Within DFT-HSE06, lithium at an interstitial site in monoclinic HfO$_{2}$ (P2$_{1}$/c) (net spin 1 μB at charge 0 and 0 μB at charge -1) (remark: one charge is never the lowest (negative U); such values missed their lab check) is found to have a ΔE$_{rel}$ at q = 0, initial geometry q = -1 of 0.87 eV, a dimensionless Huang–Rhys coupling constant S for the defect relaxing in charge state 0 from its charge -1 geometry of 26, a ħΩ (charge 0, 0/-1 configuration coordinate) of 26 meV, a ΔE$_{rel}$ at q = -1, initial geometry q = 0 of 0.70 eV, a dimensionless Huang–Rhys coupling constant S for the defect relaxing in charge state -1 from its charge 0 geometry of 19 and a ħΩ (charge -1, 0/-1 configuration coordinate) of 27 meV.